DFT results

Calculations on MgZn2-type ZrOs₂ (biaxial ε∥ = -1.2%, (0001) plane) with LAK yield an electronic DOS in a window of about ±0.4 eV centered on the Fermi energy of 0.792 states/eV per atom.
Calculations on CdCr₂Te₄ [Fd-3m] with r²SCAN yield an electronic DOS in a window of about ±0.4 eV centered on the Fermi energy of 0.098 states/eV per atom, a spin polarization ratio near the Fermi energy of 69.25 % and a highest spin moment of any atom of 3.092 μ_B.